Calculated properties

Task: estimate the HSE06 result for Al on Si's site next to Ge on Si's site in diamond cubic Si in Fd-3m (remark: shallow levels aren't counted).
Answer: most favorable charge state for all E$_{F}$ from VBM to CBM -1 e